We ran RPBE//rev-vdW-DF2 on the reaction cyclo[C(CHCH)CHCHCHCH]* → cyclo[C(CHC)CHCHCHCH]* + H* on Ru(10-11) and found that its activation barrier from the adsorbed reactant is 0.44 eV. When MoF2(ads) → MoF(ads) + F(ads) on Mo(110) at a C precoverage of 10.7 nm⁻² (1.12 nm² cell) is calculated with r2SCAN+rVV10//rev-vdW-DF2 (remark: the same calculation in rev-vdW-DF2 missed its lab check on clean surfaces' barriers; the surface itself rearranges; the layer rearranges into a higher form than its reference, and a lower one may exist; the layer has a lower arrangement that the search missed; may include a further rebuilding of the surface; the saddle is mainly another motion than the bond's breaking), the activation barrier from the adsorbed reactant is 0.52 eV.